O5Si2Tl2 (space group P63/mmc, #194) by G₀W₀@r²SCAN → G0W0 Fermi surface complexity factor for holes 3.0, G₀W₀ quasiparticle hole mass in the direction of smallest mass 1.63 m₀, mh* (G0W0, heaviest direction) 4.22 m₀, assured Nv*K* for holes from single-shot GW 3.0, assured hole density-of-states effective mass (G0W0) 5.72 m₀
Er2S5Sn (space group Imm2, #44) by hybrid DFT (HSE06) (remark: 4f levels left out) → theoretical Eg (direct) 2.53 eV
BiRh2AsTe2 (space group P21), (001) surface by r²SCAN+rVV10 → VBM depth below vacuum 4.67 eV
AsN3Zn2 (space group Cmc21, #36) by r²SCAN+rVV10 → V/N 11.4 Å³/atom